| compound | system | theory | remark | harmonic frequency ω [cm-1] |
|---|---|---|---|---|
| amorphous SiO2 with 4.1 OH/nm² | band of the Si-O stretch of O bonded to Ru and Si (the higher in wavenumber of 2 such; one mode per cell) at the reacting site after the step O-H* + O-Ru(C5H5)* → (O)2Ru* + CpH (earlier: RuCp2 binds at O-H and loses Cp as CpH), computational cell 1.5 nm² in area | PBEsol | such values missed their lab check in r2SCAN+rVV10; one small patch, and a learned potential made the glass; the product may have lower forms | 1009 |